DFT results

When perovskite-type SrTiO3 in which bismuth replaces 1 of the strontium atoms and scandium replaces 1 of the titanium atoms in 8 formula units (one quasi-random cell, stress-free) is calculated with HSE06 on r2SCAN+rVV10 geometries (remark: not checked against measurements), the energy relative to 0.875 perovskite SrTiO3 + 0.125 perovskite BiScO3 is 54.7 meV per formula unit.